Crystal	Symmetry	Theory	K$_{0}$ [GPa]
cubic Ba$_{4}$SeS$_{3}$	#221	PET-OMAD-S (machine-learned potential)	44
CaMgGe	F-43m	GGA-PBEsol	44
cubic Mg$_{3}$PbSe$_{4}$	#221	PET-OMat-S (machine-learned potential)	57
tetragonal TiTaB$_{2}$	#123	MACE-MPA-0 (machine-learned potential)	237